[HISS] Y2IrIn [P4/mmm]: density of states within about 0.4 eV of the Fermi level = 0.430 states/eV per atom